DFT results

According to r2SCAN meta-GGA, CaBi4Ti4O15 (Cmc21) has a net magnetization of 0.00 Bohr magnetons per atom.
At the r2SCAN meta-GGA level, cubic LiTiRhGe (F-43m) shows a net magnetization of 0.00 Bohr magnetons per atom.
According to r2SCAN meta-GGA, Na4Hf3Ti9N16 (Pm) has a net magnetization of 0.00 Bohr magnetons per atom.
At the DFT (PBEsol) level, orthorhombic Ti3CuAu2 (Pmma) (remark: the magnetic order is undecided) shows a net magnetization of 0.00 Bohr magnetons per atom.
At the r²SCAN+rVV10 level, Pb2Se3 (C2/m) shows a net magnetization of 0.00 Bohr magnetons per atom.
According to vdW-DF-cx, Sc2NH2 (R-3m) has a net magnetization of 0.00 Bohr magnetons per atom.
At the r2SCAN meta-GGA level, triclinic NiBe16Si16As32 (P1) shows a net magnetization of 0.00 Bohr magnetons per atom.
At the r2SCAN meta-GGA level, rhombohedral CuAl2Cr3S8 (R3m) shows a net magnetization of 0.00 Bohr magnetons per atom.